Calculated properties

crystal, space group, expt., functional, remark, formation energy [eV/atom]
TiFe2In, P4/mmm, -, DFT (PBEsol), -, -0.08
Ni₄Ti₃Ge₂Si₂, Immm, -, DFT (r2SCAN), -, -0.74
Ru2NiGa2, I4mm, -, DFT (PBEsol), -, -0.17
Rb3VSeTe3, R3m, -, DFT (PBEsol), -, -0.75
SnPdCa, P2₁/c, -, AM05, doubtful: it includes the strain energy of another functional's geometry, -0.72
La6SbBi5, C2/m, -, mBEEF, doubtful: it includes the strain energy of another functional's geometry, -1.23
Cu₂Ni₂Co, P-3m1, -, DFT (r2SCAN), -, 0.02
Ag7Cu, P4/mmm, -, DFT (LDA), doubtful: it includes the strain energy of another functional's geometry, 0.06
Fe₂Sc₄O, I4/mmm, -, DFT (PBEsol), -, -0.68
GeZrO₃, R3m, -, RPA@r²SCAN, -, -2.57
thortveitite-type Sc₂Ge₂O₇, C2/m, -, LAK, -, -2.86
PtPd₅Lu₂Si, Cm, -, vdW-DF-cx, doubtful: it includes the strain energy of another functional's geometry, -0.92
AlAu₆La₂, P-3m1, -, OFR2, doubtful: it includes the strain energy of another functional's geometry, -0.71
Sn₆CuPd, R-3, -, DFT (r2SCAN), -, 0.03
rutile-type ZrO₂, P4₂/mnm, "ZrO2 (baddeleyite, P21/c): formation enthalpy -1100.6 kJ/mol, or -3.8022 eV/atom (298 K)", hybrid DFT (HSE06), -, -3.61
Ta5W4, I4/mmm, -, DFT (PBEsol), -, -0.08
AlSnMg₆, P4/mmm, -, OFR2, -, -0.06
AlGaPd₂In₄, P-6m2, -, DFT (PBEsol), -, -0.21
Cd₂YbP₂, P-3m1, -, mBEEF, -, -0.69
Nb₃Si₅C₈, P3m1, -, optB88-vdW, doubtful: it includes the strain energy of another functional's geometry, 0.00
HfZrVS6, R3, -, rev-vdW-DF2, -, -1.42
Cs2MoOCl5, I4mm, -, hybrid DFT (HSE06), -, -1.72
Y3Sc3Ta2O14, C2, -, DFT (r2SCAN), -, -3.67
GeSiC3, R3m, -, rev-vdW-DF2, -, 0.60
Co₆Nb₄Ta₃, R-3m, -, r²SCAN-L, doubtful: it includes the strain energy of another functional's geometry, -0.19
Ag₃Ir₆Ru, P3m1, -, hybrid DFT (HSE06), doubtful: it includes the strain energy of another functional's geometry, 0.20
NiMn₃, Pm-3n, -, DFT (PBEsol), -, 0.01
TiSn₄S₄Se₆, P3m1, -, rev-vdW-DF2, -, -0.55
Zn₃RuMg₄, P4/mmm, -, PET-OMat-S (machine-learned potential), -, -0.05
LiGe₂P₃, Cm, -, MS2, doubtful: it includes the strain energy of another functional's geometry, -0.14
SnRh₂Cr, Fm-3m, -, DFT (PBEsol), -, -0.23
Lu₃C₂, P-3m1, -, hybrid DFT (HSE06), -, -0.44